First-principles data

gas-phase dissociative electron attachment e⁻ + ZnMe(NCO) → ZnMe + NCO⁻ by ωB97M-V//ωB97X-D3(BJ) (remark: not checked against measurements) -> thermochemical threshold E_th(0 K) 1.12 eV
rock salt GaN with Ca on 25% of the cation sites and Ta on 12.5% of the cation sites, stress-free, one quasi-random Ga30Ca12Ta6N48 cell by GGA-PBEsol (remark: the same calculation in HSE06 missed its lab check) -> calculated energy gap (counting any defect levels) 1.3 eV
gas-phase DEA reaction AlH₂F + e⁻ → AlH₂⁻ + F by CCSD(T)//ωB97X-D3(BJ) (remark: not checked against measurements) -> thermochemical threshold E_th(0 K) 5.73 eV
Cl-atom loss on electron ionization of gaseous TiHCl (products: TiH⁺ + Cl + 2 e⁻) by B2GP-PLYP-D3(BJ)//ωB97X-D3(BJ) (remark: not checked against measurements) -> thermochemical threshold E_th(0 K) 11.45 eV